Q: What does transition-state theory on optB88-vdW//r²SCAN+rVV10 (no better than guessing on published processes) give for the initial uptake of HfCl4 after the inhibitor 2,2,6,6-tetramethyl-3,5-heptanedione (enol) (100 Pa; a layer with a one-molecule gap in each cell wherever it stays) on bare W(110) as against amorphous SiO₂ with 4.1 × 10¹⁴ OH/cm² (precursor at 10 Pa) (remark: r2SCAN+rVV10 missed its lab check on sticking probabilities; first steps on ideal surfaces, not a film's selectivity; one patch of a glass that a learned potential made; the slab has a lower form; this approach missed its lab check on selectivity; uptake on SiO2 may be too low; uptake on W(110) may be too high)?
A: The log10 of the uptake rate on W(110) over that on SiO2 (150 °C) is 0.0, the log10 of the uptake rate on W(110) over that on SiO2 (250 °C) is 0.0 and the log10 of the uptake rate on W(110) over that on SiO2 (350 °C) is 0.0.